triclinic Fr2CuCr4O14·2H2O (No. 2) by r2SCAN+U → net spin moment 0.0 μ_B/atom
orthorhombic Cu5MgSc6 (No. 65) by r2SCAN → real part of the dielectric function at 633 nm -2.3, imaginary relative permittivity (2nk) at 633 nm 9.3